Simulation summary

## gaseous RhH(PF3)⁻, anion of: hydrido(trifluorophosphine)rhodium
ωB97M-V//ωB97X-D3(BJ) results
multiplicity of the most stable spin state: 2

## gaseous TiEtCl⁻, rearranged, anion of: chloro(ethyl)titanium
ωB97M-V//ωB97X-D3(BJ) results
remark: a ground state's spin is unsure
multiplicity of the most stable spin state: 4